Simulation summary

## trigonal Be2PbS3 (P-3m1, #164)
PET-OMat-S (machine-learned potential) results
atomic volume: 16.4 A^3/atom

## WTa3 (Cmmm)
DFT (r2SCAN) results
mean density of states in a window of roughly ±0.2 eV centred on EF: 1.003 states/eV per atom
Fermi-surface average of vF: 5.175 10⁵ m/s
ħω_p (directional average): 7.440 eV
⟨ρλ⟩ (orientational average): 5.963 10⁻¹⁶ Ω m²

## rhombohedral Na5CuSb2 (R-3m, #166)
GW (G0W0 from PBE) results
calculated electronic band gap: 0.85 eV

## trigonal TiTa2SiC4 (P3m1, #156)
DFT (r2SCAN) results
atomic volume: 12.9 A^3/atom

## rhombohedral In3Al4P4As3 (R3m, #160), under 2 GPa
DFT (r2SCAN) results
atomic volume: 23.1 A^3/atom

## hexagonal HfNbCAl (P6_3mc, #186)
PBEsol+DMFT results
largest local d moment surviving at long times in the paramagnet: 0.000 Bohr magnetons
largest instantaneous d-electron local moment: 1.693 Bohr magnetons
effective mass enhancement: 1.039

## tetragonal Pb4CoCuAg2N2 (I4/mmm, #139)
hybrid DFT (HSE06) results
mean density of states in a window of roughly ±0.2 eV centred on EF: 0.329 states/eV per atom

## trigonal TeP2O6F2 (P-3, #147)
rVV10 results
softest optical mode frequency at q = 0 (negative if unstable): 54.44 cm-1

## PbGeO4 (Pnc2)
DFT (PBEsol) results
atomic volume: 11.5 A^3/atom

## zinc-blende carborundum, ε_biax = +0.5% in the (110) plane
Tersoff (force field) results
total energy per atom referenced to zero strain: 0.866 meV/atom
mean in-plane stress (negative in compression): 2.815 GPa

## triclinic LaNiO4 (P-1, #2), -2% [001] uniaxial strain
DFT (PBEsol) results
longest La bond length in the first coordination shell: 2.552 angstrom
average Poisson strain: 0.749 %

## tetragonal FePd2Cu (P4/mmm, #123)
r²SCAN+rVV10 results
atomic volume: 13.3 A^3/atom